Simulation summary

Pb1 Pt2 Te3 [P-3m1] was studied in optB86b-vdW, where its magnetic moment per atom equals 0.00 μ_B/atom.